Simulation summary

At the r2SCAN with semicore states level, an O atom (bonded to 1 In, 1 Ga and 1 Zn at 1.82 to 2.05 Å) (the lower in coupling of 2 such) in low-density amorphous InGaZnO4 (5.24 g/cm³) (pristine, quenched model 5) (remark: such values missed their lab check; a learned potential made the glass; the sign means little, as η is near 1) shows a C_Q(¹⁷O) of -4.18 MHz.